Simulation summary

Compound, Symmetry, Theory, Vibrational frequency with the highest IR intensity [cm-1], Intensity of the strongest infrared line [km/mol], Total integrated IR intensity [km/mol], Frequency of the highest polar LO mode [cm-1]
hexagonal Ca5P3O12Cl, P63/m, r2SCAN, 1026, 4336, 13086, 1129
cubic GaIn3P4, P-43m, r2SCAN, 308, 2581, 3082, 352
triclinic V2AgF12, P-1, r2SCAN+rVV10 and HSE06, 710, 1105, 6649, 825
LiIO3, Pna21, r2SCAN, 769, 431, 2332, 860
orthorhombic ReTb3O7, Amm2, r2SCAN and HSE06, 291, 1683, 11303, 814
MgCO3, P321, r2SCAN, 1427, 1840, 3611, 1603
Mn2(PO4)F, C2/c, r2SCAN+U and HSE06, 1009, 972, 4705, 1133
monoclinic Cu2AsO4Cl, P21/m, r2SCAN and HSE06, 749, 816, 4196, 989
orthorhombic VGdO3, -, PBEsol+U, 429, 944, 4673, 652
rhombohedral VY3O6, R-3, r2SCAN+U and HSE06, 431, 1801, 8744, 665
Sr4Ti5Si4O22, C2/m, r2SCAN, 237, 5783, 43413, 1147
monoclinic ThSe2O6, P21/c, r2SCAN, 614, 1281, 7370, 877